Computed values

compound, space group, system, method, remark, ionization potential [eV], experiment
(1 0 0)-oriented CaNiAsN surface, #129, 3.7 Å thick layer, LDA, -, 3.23, -
Rb2VCl3F, Immm, "(100) surface, 6.3 Å film", r²SCAN+D3(BJ)-ATM, not the ground state, 2.67, -
Bi3SbGa2Te9, #8, "atomically thin sheet, 1L nanosheet", r²SCAN+rVV10, doubtful, 5.12, -
K4ZnSb2, R-3m, "(10-10) surface, 8.6 Å film", LDA, -, 2.54, -
(11-20)-oriented Cd3Hg2Se5 surface, #160, 8.6 Å thick layer, BEEF-vdW, -, 5.78, -
(1 1 0)-oriented CdSn3Te4 surface, #123, 9.3 Å thick layer, TASK, -, 3.82, -
(1 1 0)-oriented TiSnS3Se surface, #44, 15.1 Å thick layer, HSE06, -, 6.54, -
(10-10)-oriented wurtzite CdTe surface, -, 15.8 Å thick layer, PBEsol, -, 5.25, "CdTe (phase not stated): ionisation energy 5.78 eV (p-type, quoted as hole affinity)"
ZnWO4, P21/c, "(001) surface, 10.3 Å film", HISS, -, 9.04, -
MoSSe, #58, "atomically thin sheet, 1L nanosheet", HISS+SOC, -, 6.02, -
Mo2S3Te, C2/m, "sheet, 1 layer", HSE12s, doubtful, 5.38, -
SrGe2, R-3m, "(11-20) surface, 8.2 Å film", optPBE-vdW, -, 3.44, -
BaCaCdAsBi, Cmc21, "(100) surface, 6.8 Å film", PBEsol, -, 3.85, -
AgZn2AlSe4, I-42m, "(100) surface, 5.8 Å film", HISS, -, 6.61, -
(11-20)-oriented InBiTe2 surface, #160, 8.8 Å thick layer, LDA, -, 4.70, -
(0 1 0)-oriented NiSiSe surface, #29, 11.4 Å thick layer, r²SCAN+rVV10, -, 5.42, -
(0 0 1)-oriented monoclinic NaSbS2 surface, #15, 14.2 Å thick layer, LDA, -, 4.92, -
(11-20)-oriented Ba2NH surface, #164, 7.7 Å thick layer, PBEsol, -, 1.58, -
Mg3Sn5O8, #35, "atomically thin sheet, 1L nanosheet", HLE17, doubtful, 5.95, -
Pb3CdSeTe3, Amm2, "(010) surface, 8.8 Å film", HISS, -, 5.10, -
(11-20)-oriented SrFeO6I surface, #149, 5.2 Å thick layer, r²SCAN+rVV10, not the ground state, 6.30, -
(11-20)-oriented MgZrO3 surface, #148, 10.7 Å thick layer, HISS, -, 7.96, -
Ta2WMoO11, R3m, "sheet, 1 layer", optB88-vdW, doubtful, 8.79, -
Ti2PdS6, #2, "atomically thin sheet, 3 layers thick", MS-B86bl, -, 5.53, -
(1 1 1)-oriented antifluorite Ca2Sn surface, -, 8.6 Å thick layer, r2SCAN, -, 3.07, -
(0001)-oriented NpCl3 surface, #176, 6.3 Å thick layer, HSE06, -, 5.74, -
(1 0 0)-oriented beta-AgGaO2 surface, -, 10.9 Å thick layer, PBEsol, -, 5.62, -
(11-20)-oriented YGaN2 surface, #156, 7.0 Å thick layer, HSEsol, -, 4.26, -
(0 0 1)-oriented In2HfCl2Br4 surface, #12, 17.9 Å thick layer, HISS+SOC, -, 7.26, -
InGeS3, C2/m, "sheet, 2 layers", HISS, -, 6.38, -
(1 0 1)-oriented Gd2O2Te surface, #139, 11.2 Å thick layer, PBEsol+SOC, -, 2.75, -
Pb3CdSSe3, #44, "atomically thin sheet, 2 layers thick", SCAN, doubtful, 4.67, -